{"formula": "IrAg2CuAl4", "sg": "P3m1, #156", "case": "(11-20)-oriented surface, film 6.3 angstroms in thickness", "xc": "r2SCAN+SOC", "remark": "doubtful: it includes the strain energy of another functional's geometry", "surface energy [J/m2]": 1.36}
{"formula": "ZrCoGe", "sg": "P4/nmm, #129", "case": "(100)-oriented surface, film 5.7 angstroms in thickness", "xc": "WC", "workfunction [eV]": 3.44}
{"formula": "Pt3In2Sb", "sg": "Cmcm", "case": "(010) surface, 10.6 Å film", "xc": "HSE", "calculated Eg [eV]": 0.00}
{"formula": "ordered Sc1.5Al0.5N", "sg": "P63/mmc, #194", "case": "P_N, on 1 of 16 sublattice sites", "xc": "r²SCAN", "unit-cell parameter a [Å]": 3.230, "cell length c [Å]": 19.78, "average distance from the dopant site to its 6 nearest neighbors [Å]": 2.407, "relative change in volume per atom [%]": 2.490}